formula & space group & functional & result \\
\hline
La$_{2}$MnFe$_{2}$ & #12 & r2SCAN & quadrupole coupling size (Mn) 71.2 MHz; highest NQR line (Mn) 20.1 MHz; field gradient Vzz (Fe) 4.50 ×10²¹ V/m²; field gradient's asymmetry (Fe) 0.13 \\
Pd$_{4}$CuGa & #65 & r2SCAN & quadrupole coupling size (Ga) 5.13 MHz; highest NQR line (Ga) 2.57 MHz \\
chalcopyrite CdSiSb$_{2}$ & - & r²SCAN+rVV10 & quadrupole coupling size (Sb) 310 MHz; highest NQR line (Sb) 85.6 MHz \\
Fr2PbI2Cl2 & I4/mmm & r²SCAN+rVV10 & quadrupole coupling size (I) 271 MHz; highest NQR line (I) 81.3 MHz; field gradient Vzz (Cl) 8.39 ×10²¹ V/m²; field gradient's asymmetry (Cl) 0.20; quadrupole coupling size (Cl) 16.6 MHz; highest NQR line (Cl) 8.34 MHz \\
Pd$_{3}$CuS & #4 & r2SCAN & quadrupole coupling size (S) 7.59 MHz; highest NQR line (S) 3.96 MHz \\
ordered Cs$_{0.5}$K$_{0.5}$BF$_{4}$ & #166 & r2SCAN & quadrupole coupling size (K) 2.33 MHz; highest NQR line (K) 1.17 MHz; field gradient Vzz (B) -0.077 ×10²¹ V/m²; field gradient's asymmetry (B) 0.00; quadrupole coupling size (B) 0.075 MHz; highest NQR line (B) 0.038 MHz \\
Sr2MgIr4Ge3 & P-4m2 & r2SCAN & quadrupole coupling size (Mg) 1.40 MHz; highest NQR line (Mg) 0.419 MHz \\
CsAsO3 & P21/c & r2SCAN & quadrupole coupling size (As) 137 MHz; highest NQR line (As) 72.1 MHz \\
CaAuAs & P63/mmc & r2SCAN & quadrupole coupling size (As) 117 MHz; highest NQR line (As) 58.3 MHz \\
C$_{10}$H$_{6}$Br$_{4}$Cl$_{2}$CuN$_{2}$ & #15 & r²SCAN+rVV10 & quadrupole coupling size (N) 2.51 MHz; highest NQR line (N) 2.04 MHz; field gradient Vzz (Cl) 12.8 ×10²¹ V/m²; field gradient's asymmetry (Cl) 0.28; quadrupole coupling size (Cl) 25.4 MHz; highest NQR line (Cl) 12.9 MHz \\
NiGa$_{2}$Cl$_{8}$ & #15 & r²SCAN+U+rVV10 & quadrupole coupling size (Ga) 20.6 MHz; highest NQR line (Ga) 11.0 MHz \\
BaSr2Te3 & Immm & r²SCAN+rVV10 & quadrupole coupling size (Sr) 6.59 MHz; highest NQR line (Sr) 1.08 MHz \\